formula  space group  case  functional  result
Cu2MoO3  Immm  -  r2SCAN  mean atomic volume 12 Å3/atom
SrBe3O4  P-62c  -  r²SCANh  net magnetization 0.0 Bohr magnetons per atom
LuTaRu4Sn2  I41/amd  -  r2SCAN  net magnetization 0.0 Bohr magnetons per atom
V7Cr3B16  Pmm2  -  r2SCAN  enthalpy of formation -0.7 eV atom⁻¹
RbCdInBi2(041) slab  Cmme  -  r2SCAN  γ_surf 0.3 J/m2
LiSrCuGeSe4  I-4  -  DD-r²SCANH with spin-orbit coupling  calculated VBM–CBM gap 1.8 eV
Li2S(0001) slab  P-3m1  -  r2SCAN  ionization energy 4.4 eV
Mg2Nb3VN6  P63/mcm  -  r2SCAN  volumetric mass density 6.41 g/cc; decomposition energy ΔE_d (compound minus competing phases) 45 meV atom⁻¹; E_coh 5.99 eV atom⁻¹; total DOS at the Fermi energy 0.31 per eV per atom
MgHf2Ta2C2  I4/mmm  -  r2SCAN  mean atomic volume 16 Å3/atom
Nb3Fe3C  Fd-3m  temperature: 300  Boltzmann equation in r²SCAN  r2SCAN Boltzmann-equation mean phonon linewidth relative to frequency at 300 K 0.20 %; fraction of the phonon thermal conductivity carried by interband tunneling at 300 K (r2SCAN BTE) 2.00 %
MnCoAsF  P4mm  -  r²SCAN+rVV10  net magnetization 0.0 Bohr magnetons per atom
La3ScAs4  R-3m  -  r²SCAN+rVV10  mean atomic volume 27 Å3/atom